Computed values

| compound | space group | functional | wavenumber of the lowest-lying optical phonon at the Brillouin zone centre (negative if imaginary) [cm-1] |
|---|---|---|---|
| Cs3Au2I | Immm | HSE06 | 26.08 |